DFT results

Q: What does HSE06 give for LaRh3B2 (P6/mmm) (structure optimized with r2SCAN)?
A: The ballistic conductance per unit area across the (0001) plane is 1.06 ×10¹⁵ S/m², the ballistic conductance per unit area across the (10-10) plane is 0.404 ×10¹⁵ S/m², the ballistic conductance per unit area across the (11-20) plane is 0.408 ×10¹⁵ S/m² and the ballistic conductance per unit area across the (10-11) plane is 0.923 ×10¹⁵ S/m².